Relaxed structures from a DFT study of the Ga vacancy at the threading edge (a-type) dislocation in GaN (P63mc)

They can include metastable forms and reference structures, such as a clean host or a free molecule. Learned potentials proposed many of the starting structures, and made any amorphous part.

The defect in the dipole's cell (Ga339N340, charge -2, net moment 1 μB), relaxed in r2SCAN:
679
Lattice="27.1075 0 -0.0001 1.6682 27.6389 -0.0003 0 0 10.3674" pbc="T T T"
Ga 16.127 0.282 -0.001
Ga 12.732 0.469 0.001
Ga 9.327 0.665 -0.001
Ga 18.024 8.418 0.002
Ga 21.157 8.371 0.002
Ga 24.294 8.425 0
Ga 14.936 8.559 0
Ga 19.616 11.15 0.005
Ga 22.696 11.151 0.004
Ga 16.583 11.307 0.002
Ga 25.734 11.311 -0.001
Ga 21.155 13.86 0.016
Ga 18.163 14.042 0.001
Ga 24.152 14.036 0.001
Ga 15.18 14.284 -0.001
Ga 16.821 17.035 0.01
Ga 25.491 17.028 0.013
Ga 1.41 17.239 -0.001
Ga 13.801 17.239 0.001
Ga 4.495 17.378 -0.001
Ga 7.613 17.426 -0.001
Ga 10.726 17.377 0.001
Ga 17.63 22.533 0.015
Ga 24.664 22.504 0.033
Ga 19.449 25.139 0.001
Ga 22.844 25.113 -0.001
Ga 16.035 25.325 0.002
Ga 26.259 25.263 0.001
Ga 12.641 25.517 -0.001
Ga 9.29 25.614 -0.001
N 24.291 8.432 1.948
N 14.937 8.574 1.948
N 27.389 8.588 1.943
N 3.298 8.817 1.929
N 11.918 8.785 1.938
N 6.118 9.216 1.867
N 9.097 9.178 1.875
N 19.624 11.169 1.944
N 22.688 11.168 1.943
N 16.593 11.323 1.943
N 25.725 11.322 1.94
N 13.601 11.541 1.941
N 1.61 11.557 1.937
N 4.552 11.846 1.918
N 10.665 11.821 1.923
N 7.615 11.946 1.917
N 21.154 13.905 1.941
N 24.152 14.043 1.932
N 18.166 14.06 1.934
N 15.188 14.302 1.942
N 27.128 14.303 1.94
N 3.008 14.539 1.935
N 12.207 14.528 1.938
N 6.067 14.666 1.933
N 9.159 14.663 1.934
N 22.592 16.739 1.892
N 19.729 16.781 1.895
N 16.79 17.049 1.946
N 25.524 17.037 1.947
N 1.425 17.253 1.939
N 13.787 17.257 1.942
N 4.499 17.387 1.941
N 7.614 17.433 1.942
N 10.723 17.389 1.943
N 23.727 19.717 1.858
N 18.575 19.752 1.858
N 26.806 19.944 1.924
N 15.51 19.964 1.929
N 2.839 20.079 1.941
N 12.38 20.096 1.945
N 6.02 20.159 1.947
N 9.209 20.165 1.948
N 21.088 22.365 1.936
N 19.486 0.173 1.964
N 22.839 0.205 1.963
N 16.128 0.259 1.966
N 26.235 0.34 1.961
N 12.734 0.439 1.968
N 2.537 0.513 1.964
N 9.326 0.639 1.972
N 5.947 0.673 1.971
N 17.845 2.918 1.961
N 21.157 2.89 1.96
N 24.486 2.947 1.959
N 14.508 3.033 1.963
N 0.749 3.083 1.959
N 11.113 3.226 1.968
N 4.168 3.271 1.963
N 7.646 3.444 1.984
N 19.532 5.624 1.957
N 22.787 5.631 1.956
N 16.275 5.699 1.959
N 26.061 5.72 1.956
N 2.268 5.888 1.953
N 12.986 5.854 1.961
N 9.593 6.117 1.973
N 5.688 6.161 1.958
N 18.027 8.427 1.95
N 21.157 8.377 1.95
N 17.609 22.507 1.975
N 24.716 22.477 1.964
N 14.216 22.73 1.958
N 28.104 22.684 1.952
N 4.322 22.822 1.954
N 7.618 22.883 1.957
N 10.906 22.852 1.958
N 19.442 25.123 1.971
N 22.842 25.091 1.968
N 26.271 25.243 1.962
N 16.03 25.3 1.966
N 2.57 25.416 1.959
N 12.638 25.496 1.965
N 5.946 25.558 1.962
N 9.289 25.591 1.965
Ga 19.495 2.019 2.59
Ga 22.831 2.048 2.589
Ga 16.153 2.105 2.591
Ga 26.2 2.176 2.589
Ga 12.771 2.288 2.594
Ga 2.498 2.357 2.591
Ga 5.935 2.541 2.6
Ga 9.345 2.507 2.602
Ga 21.16 4.729 2.591
Ga 17.884 4.759 2.591
Ga 24.446 4.786 2.589
Ga 0.657 4.92 2.584
Ga 14.589 4.875 2.59
Ga 4.048 5.12 2.571
Ga 11.226 5.074 2.587
Ga 7.671 5.317 2.647
Ga 16.43 7.538 2.595
Ga 19.576 7.462 2.595
Ga 22.742 7.468 2.594
Ga 25.895 7.556 2.591
Ga 1.891 7.71 2.587
Ga 13.334 7.684 2.593
Ga 4.903 7.928 2.571
Ga 10.315 7.895 2.589
Ga 21.157 10.208 2.597
Ga 18.064 10.261 2.597
Ga 24.252 10.266 2.595
Ga 15.024 10.416 2.593
Ga 27.299 10.428 2.589
Ga 12.03 10.629 2.587
Ga 3.186 10.655 2.581
Ga 6.104 10.99 2.584
Ga 9.111 10.963 2.586
Ga 19.618 12.989 2.599
Ga 22.693 12.988 2.599
Ga 16.606 13.161 2.591
Ga 25.715 13.157 2.589
Ga 1.589 13.4 2.586
Ga 13.624 13.387 2.589
Ga 10.648 13.633 2.59
Ga 4.569 13.652 2.588
Ga 7.612 13.743 2.587
Ga 21.151 15.709 2.589
Ga 18.18 15.887 2.589
Ga 24.144 15.863 2.589
Ga 15.222 16.148 2.593
Ga 27.097 16.148 2.591
Ga 2.997 16.366 2.589
Ga 12.219 16.358 2.591
Ga 6.066 16.484 2.589
Ga 9.158 16.481 2.59
Ga 19.803 18.554 2.646
Ga 16.968 18.903 2.56
Ga 25.344 18.897 2.556
Ga 1.303 19.09 2.578
Ga 13.907 19.096 2.582
Ga 4.447 19.218 2.584
Ga 10.777 19.22 2.586
Ga 7.615 19.262 2.587
Ga 19.364 21.431 2.616
Ga 15.853 21.779 2.578
Ga 26.441 21.759 2.567
Ga 2.689 21.907 2.58
Ga 12.529 21.926 2.585
Ga 5.982 21.992 2.585
Ga 9.253 21.999 2.587
Ga 21.139 24.197 2.573
Ga 17.701 24.344 2.582
Ga 24.587 24.284 2.575
Ga 28.009 24.512 2.58
Ga 14.292 24.567 2.586
Ga 4.284 24.659 2.586
Ga 7.622 24.724 2.588
Ga 10.943 24.694 2.589
Ga 22.836 26.942 2.587
Ga 19.46 26.974 2.588
Ga 16.065 27.145 2.59
Ga 26.231 27.074 2.587
Ga 2.535 27.251 2.588
Ga 12.661 27.347 2.592
Ga 5.938 27.407 2.591
Ga 9.297 27.445 2.592
Ga 7.596 8.478 2.693
Ga 22.54 18.482 2.665
Ga 22.694 21.264 2.663
N 21.192 19.854 2.984
N 21.16 4.743 4.548
N 17.889 4.772 4.549
N 24.438 4.802 4.546
N 0.636 4.936 4.542
N 14.603 4.887 4.549
N 4.003 5.131 4.53
N 11.253 5.087 4.545
N 16.439 7.53 4.54
N 19.578 7.46 4.542
N 22.738 7.468 4.54
N 25.883 7.551 4.535
N 1.863 7.697 4.526
N 13.357 7.667 4.533
N 4.846 7.913 4.495
N 10.359 7.865 4.516
N 7.594 8.178 4.478
N 18.057 10.241 4.537
N 21.156 10.194 4.537
N 24.258 10.248 4.535
N 15.012 10.388 4.534
N 27.31 10.402 4.53
N 3.189 10.641 4.52
N 12.024 10.608 4.528
N 6.118 10.945 4.503
N 9.096 10.916 4.508
N 19.607 12.957 4.532
N 22.703 12.957 4.532
N 16.57 13.111 4.529
N 25.75 13.11 4.527
N 1.608 13.378 4.529
N 13.605 13.362 4.533
N 4.585 13.629 4.522
N 10.631 13.607 4.526
N 7.611 13.722 4.519
N 21.153 15.654 4.514
N 18.11 15.788 4.515
N 24.207 15.772 4.515
N 15.198 16.12 4.535
N 27.12 16.121 4.532
N 3.015 16.347 4.531
N 12.202 16.337 4.534
N 6.073 16.472 4.531
N 9.151 16.467 4.532
N 19.581 18.34 4.532
N 16.884 18.882 4.511
N 25.428 18.87 4.508
N 1.342 19.077 4.531
N 13.87 19.081 4.535
N 4.462 19.214 4.537
N 10.763 19.214 4.539
N 7.615 19.26 4.539
N 26.477 21.767 4.549
N 2.698 21.923 4.547
N 5.985 22.005 4.547
N 9.251 22.011 4.549
N 24.597 24.366 4.548
N 28.018 24.552 4.547
N 19.495 2.042 4.554
N 16.157 2.127 4.555
N 22.83 2.073 4.552
N 26.196 2.207 4.551
N 12.777 2.314 4.558
N 2.489 2.386 4.555
N 9.35 2.529 4.573
N 5.932 2.57 4.573
N 7.685 5.336 4.596
N 22.745 18.31 4.553
N 19.204 21.52 4.598
N 23.052 21.492 4.611
N 15.819 21.792 4.554
N 12.519 21.939 4.55
N 21.138 24.187 4.562
N 17.685 24.402 4.554
N 14.283 24.6 4.554
N 4.29 24.688 4.551
N 7.623 24.747 4.553
N 10.938 24.717 4.554
N 19.462 26.996 4.559
N 22.832 26.97 4.557
N 26.234 27.115 4.553
N 16.06 27.181 4.557
N 2.537 27.288 4.553
N 5.941 27.437 4.559
N 12.657 27.376 4.561
N 9.296 27.471 4.56
Ga 21.169 19.293 4.935
Ga 19.486 0.191 5.181
Ga 22.84 0.226 5.18
Ga 16.128 0.279 5.182
Ga 26.234 0.371 5.18
Ga 2.538 0.549 5.182
Ga 12.731 0.472 5.183
Ga 5.949 0.709 5.187
Ga 9.324 0.672 5.187
Ga 17.846 2.934 5.181
Ga 21.158 2.905 5.181
Ga 24.486 2.968 5.179
Ga 0.746 3.111 5.178
Ga 14.509 3.054 5.181
Ga 4.161 3.313 5.181
Ga 11.117 3.261 5.183
Ga 7.651 3.489 5.2
Ga 19.533 5.629 5.181
Ga 22.786 5.638 5.18
Ga 16.279 5.703 5.179
Ga 26.055 5.727 5.175
Ga 2.25 5.895 5.168
Ga 12.993 5.857 5.172
Ga 9.618 6.133 5.171
Ga 5.587 6.205 5.191
Ga 18.025 8.414 5.186
Ga 21.157 8.368 5.186
Ga 24.293 8.421 5.183
Ga 14.935 8.552 5.184
Ga 27.388 8.568 5.18
Ga 3.29 8.798 5.171
Ga 11.92 8.758 5.179
Ga 6.159 9.133 5.169
Ga 9.048 9.097 5.176
Ga 19.617 11.145 5.189
Ga 22.696 11.146 5.189
Ga 16.573 11.288 5.186
Ga 25.745 11.29 5.184
Ga 1.625 11.534 5.176
Ga 13.585 11.514 5.181
Ga 4.577 11.807 5.177
Ga 10.637 11.781 5.181
Ga 7.613 11.909 5.173
Ga 21.155 13.867 5.184
Ga 18.126 13.996 5.188
Ga 24.191 13.984 5.189
Ga 15.169 14.274 5.18
Ga 27.148 14.279 5.178
Ga 3.028 14.515 5.18
Ga 12.186 14.501 5.183
Ga 6.075 14.646 5.18
Ga 9.149 14.641 5.181
Ga 19.666 16.622 5.219
Ga 22.651 16.595 5.231
Ga 16.78 17.033 5.163
Ga 25.533 17.024 5.161
Ga 1.439 17.24 5.181
Ga 13.772 17.24 5.183
Ga 4.507 17.378 5.182
Ga 7.613 17.425 5.183
Ga 10.714 17.377 5.184
Ga 18.494 19.726 5.221
Ga 23.823 19.707 5.233
Ga 26.838 19.948 5.18
Ga 15.475 19.963 5.185
Ga 2.851 20.086 5.18
Ga 12.366 20.098 5.184
Ga 6.023 20.165 5.182
Ga 9.204 20.17 5.183
Ga 24.689 22.519 5.159
Ga 17.588 22.555 5.179
Ga 28.093 22.715 5.176
Ga 4.32 22.847 5.18
Ga 14.212 22.758 5.181
Ga 7.617 22.904 5.182
Ga 10.904 22.874 5.182
Ga 19.444 25.128 5.179
Ga 22.845 25.103 5.176
Ga 16.027 25.333 5.182
Ga 26.265 25.27 5.177
Ga 2.568 25.449 5.18
Ga 12.635 25.526 5.183
Ga 5.947 25.588 5.182
Ga 9.288 25.62 5.183
Ga 21.132 22.315 5.251
N 21.163 19.544 6.803
N 19.486 0.173 7.147
N 22.84 0.204 7.146
N 16.129 0.256 7.149
N 26.233 0.336 7.145
N 2.534 0.509 7.147
N 17.848 2.917 7.145
N 21.157 2.888 7.144
N 24.483 2.945 7.143
N 14.515 3.029 7.147
N 0.74 3.079 7.144
N 19.534 5.623 7.141
N 22.782 5.63 7.14
N 16.288 5.698 7.142
N 26.043 5.718 7.138
N 13.03 5.85 7.143
N 2.209 5.884 7.138
N 9.762 6.099 7.135
N 5.447 6.183 7.119
N 18.029 8.425 7.134
N 21.156 8.376 7.134
N 24.286 8.432 7.131
N 14.944 8.573 7.132
N 27.376 8.59 7.127
N 3.268 8.837 7.108
N 11.934 8.792 7.12
N 9.06 9.124 7.088
N 6.148 9.161 7.079
N 19.623 11.164 7.127
N 22.689 11.165 7.127
N 16.589 11.315 7.129
N 25.726 11.318 7.126
N 13.599 11.542 7.125
N 1.608 11.562 7.12
N 4.568 11.827 7.107
N 10.646 11.802 7.113
N 7.615 11.933 7.099
N 21.155 13.894 7.11
N 18.151 14.039 7.126
N 24.162 14.031 7.125
N 15.183 14.297 7.125
N 27.131 14.3 7.122
N 3.015 14.532 7.119
N 12.198 14.521 7.123
N 6.07 14.661 7.117
N 9.156 14.657 7.119
N 19.696 16.709 7.13
N 22.616 16.691 7.138
N 16.777 17.046 7.113
N 25.535 17.033 7.11
N 1.435 17.251 7.124
N 13.776 17.255 7.127
N 4.503 17.386 7.125
N 7.613 17.432 7.126
N 10.718 17.387 7.127
N 26.834 19.937 7.13
N 15.478 19.961 7.136
N 2.851 20.08 7.131
N 12.367 20.097 7.135
N 6.023 20.159 7.133
N 9.205 20.166 7.135
N 17.587 22.54 7.146
N 24.697 22.504 7.133
N 14.211 22.734 7.144
N 28.097 22.686 7.137
N 4.322 22.825 7.139
N 7.617 22.886 7.141
N 10.903 22.856 7.143
N 22.845 25.096 7.147
N 26.27 25.241 7.143
N 16.026 25.305 7.149
N 2.568 25.414 7.143
N 12.635 25.5 7.149
N 5.947 25.563 7.147
N 9.288 25.597 7.15
N 12.736 0.436 7.15
N 5.951 0.692 7.158
N 9.325 0.651 7.158
N 11.133 3.218 7.153
N 4.149 3.269 7.15
N 7.66 3.506 7.179
N 18.462 19.785 7.157
N 23.852 19.765 7.165
N 21.129 22.352 7.194
N 19.441 25.121 7.15
Ga 22.48 18.543 7.647
Ga 19.834 18.562 7.645
Ga 19.26 21.515 7.737
Ga 23.021 21.488 7.738
Ga 19.495 2.019 7.774
Ga 22.83 2.047 7.773
Ga 16.156 2.103 7.775
Ga 26.196 2.173 7.774
Ga 12.778 2.282 7.778
Ga 2.491 2.352 7.776
Ga 9.347 2.529 7.781
Ga 5.942 2.577 7.779
Ga 21.159 4.728 7.775
Ga 17.89 4.758 7.776
Ga 24.438 4.784 7.774
Ga 0.63 4.916 7.772
Ga 14.61 4.872 7.775
Ga 3.976 5.118 7.774
Ga 11.289 5.065 7.779
Ga 7.764 5.452 7.808
Ga 16.434 7.537 7.779
Ga 19.577 7.461 7.779
Ga 22.739 7.467 7.778
Ga 25.888 7.555 7.776
Ga 1.875 7.711 7.769
Ga 13.344 7.682 7.777
Ga 4.854 7.935 7.758
Ga 10.342 7.888 7.766
Ga 7.586 8.153 7.829
Ga 21.156 10.207 7.781
Ga 18.064 10.258 7.781
Ga 24.251 10.264 7.779
Ga 15.02 10.414 7.778
Ga 27.3 10.428 7.774
Ga 12.027 10.629 7.772
Ga 3.182 10.663 7.767
Ga 6.125 10.936 7.759
Ga 9.086 10.908 7.764
Ga 19.619 12.985 7.779
Ga 22.691 12.985 7.779
Ga 16.596 13.15 7.779
Ga 25.722 13.151 7.777
Ga 1.591 13.401 7.77
Ga 13.62 13.386 7.773
Ga 4.577 13.637 7.77
Ga 10.639 13.617 7.772
Ga 7.612 13.727 7.771
Ga 21.151 15.686 7.791
Ga 18.146 15.865 7.78
Ga 24.17 15.854 7.782
Ga 15.214 16.145 7.768
Ga 27.102 16.146 7.766
Ga 3.003 16.361 7.772
Ga 12.212 16.352 7.774
Ga 6.068 16.479 7.773
Ga 9.155 16.476 7.774
Ga 16.925 18.878 7.795
Ga 25.389 18.861 7.798
Ga 1.322 19.086 7.775
Ga 13.888 19.091 7.778
Ga 4.453 19.216 7.773
Ga 10.77 19.218 7.776
Ga 7.614 19.261 7.774
Ga 26.452 21.747 7.756
Ga 15.843 21.776 7.764
Ga 2.688 21.908 7.766
Ga 12.526 21.928 7.77
Ga 5.982 21.993 7.771
Ga 9.251 22 7.772
Ga 21.139 24.214 7.772
Ga 24.593 24.324 7.77
Ga 17.692 24.367 7.774
Ga 28.01 24.512 7.77
Ga 14.29 24.57 7.773
Ga 4.286 24.662 7.771
Ga 7.622 24.728 7.773
Ga 10.941 24.697 7.774
Ga 22.835 26.947 7.771
Ga 19.461 26.975 7.772
Ga 16.064 27.147 7.775
Ga 26.232 27.076 7.772
Ga 2.534 27.249 7.773
Ga 5.941 27.415 7.774
Ga 12.66 27.352 7.776
Ga 9.297 27.455 7.776
N 20.35 18.49 9.607
N 21.956 18.481 9.607
N 19.495 2.045 9.738
N 16.155 2.13 9.739
N 22.832 2.076 9.736
N 26.197 2.206 9.735
N 12.776 2.312 9.744
N 2.492 2.386 9.74
N 21.16 4.745 9.733
N 17.888 4.774 9.734
N 24.441 4.804 9.732
N 0.642 4.939 9.732
N 14.601 4.89 9.736
N 4.029 5.143 9.743
N 11.246 5.093 9.748
N 16.439 7.533 9.724
N 19.578 7.463 9.726
N 22.739 7.47 9.725
N 25.884 7.554 9.72
N 1.862 7.702 9.71
N 13.357 7.672 9.718
N 4.848 7.909 9.694
N 10.358 7.864 9.703
N 7.583 8.15 9.705
N 18.058 10.246 9.721
N 21.156 10.198 9.722
N 24.257 10.252 9.719
N 15.021 10.4 9.72
N 27.3 10.416 9.716
N 3.185 10.643 9.708
N 12.027 10.61 9.714
N 9.094 10.924 9.687
N 6.117 10.961 9.679
N 19.611 12.961 9.714
N 22.699 12.961 9.714
N 16.599 13.145 9.719
N 25.719 13.147 9.717
N 1.595 13.386 9.714
N 13.617 13.369 9.718
N 4.578 13.636 9.705
N 10.637 13.612 9.709
N 7.612 13.728 9.703
N 21.151 15.62 9.703
N 18.189 15.872 9.712
N 24.123 15.865 9.713
N 15.239 16.134 9.717
N 27.076 16.136 9.715
N 12.222 16.343 9.719
N 2.994 16.354 9.716
N 6.067 16.477 9.715
N 9.158 16.472 9.717
N 25.148 18.847 9.731
N 17.16 18.86 9.73
N 1.243 19.076 9.726
N 13.969 19.08 9.73
N 4.43 19.215 9.725
N 10.795 19.215 9.728
N 7.616 19.262 9.726
N 22.979 21.545 9.721
N 19.296 21.56 9.718
N 15.866 21.778 9.734
N 26.435 21.754 9.722
N 2.681 21.916 9.729
N 12.538 21.932 9.734
N 5.981 22.002 9.731
N 9.256 22.007 9.733
N 21.139 24.233 9.743
N 17.697 24.39 9.746
N 24.588 24.356 9.738
N 28.009 24.539 9.734
N 14.293 24.587 9.74
N 4.286 24.682 9.735
N 7.623 24.742 9.737
N 10.943 24.71 9.739
N 19.459 27.004 9.742
N 22.835 26.979 9.74
N 26.233 27.111 9.737
N 16.062 27.176 9.742
N 2.535 27.283 9.738
N 5.94 27.432 9.741
N 12.66 27.369 9.744
N 9.297 27.466 9.745
N 9.352 2.523 9.753
N 5.934 2.564 9.752
N 7.688 5.32 9.79
Ga 2.27 5.9 10.35
Ga 5.722 6.215 10.331
Ga 9.035 9.104 10.318
Ga 6.161 9.152 10.311
Ga 19.766 16.739 10.339
Ga 22.545 16.729 10.336
Ga 18.898 19.743 10.331
Ga 23.405 19.731 10.338
Ga 21.137 22.335 10.341
Ga 19.486 0.195 10.365
Ga 22.842 0.229 10.364
Ga 26.234 0.369 10.365
Ga 2.538 0.548 10.366
Ga 5.947 0.703 10.365
Ga 17.845 2.936 10.365
Ga 21.159 2.907 10.365
Ga 24.488 2.97 10.363
Ga 0.749 3.113 10.361
Ga 14.507 3.056 10.365
Ga 4.169 3.318 10.359
Ga 11.113 3.262 10.365
Ga 7.652 3.468 10.362
Ga 19.533 5.631 10.366
Ga 22.787 5.64 10.364
Ga 16.276 5.706 10.364
Ga 26.06 5.73 10.36
Ga 12.986 5.861 10.358
Ga 9.573 6.144 10.354
Ga 27.388 8.576 10.362
Ga 3.295 8.794 10.357
Ga 11.915 8.758 10.364
Ga 1.621 11.538 10.361
Ga 13.588 11.518 10.365
Ga 4.574 11.813 10.353
Ga 10.638 11.784 10.356
Ga 7.613 11.915 10.352
Ga 27.135 14.289 10.365
Ga 3.02 14.519 10.363
Ga 12.193 14.505 10.366
Ga 6.072 14.649 10.362
Ga 9.152 14.644 10.363
Ga 15.631 19.941 10.36
Ga 26.68 19.925 10.357
Ga 2.796 20.077 10.363
Ga 12.421 20.09 10.366
Ga 6.01 20.162 10.365
Ga 9.218 20.167 10.366
Ga 14.237 22.738 10.365
Ga 28.071 22.695 10.362
Ga 4.311 22.839 10.363
Ga 7.618 22.898 10.365
Ga 10.914 22.865 10.365
Ga 2.563 25.442 10.365
Ga 5.945 25.583 10.365
